First-principles data

| Compound | System | Theory | Remark | ΔE_rxn (separated reactants → adsorbed products) [eV] |
|---|---|---|---|---|
| clean Ru(0001) surface | reaction aniline → C6H6N* + H* (by C-H scission), surface cell area 1.01 nm² | optB88-vdW//r2SCAN+rVV10 | not checked against measurements | -2.32 |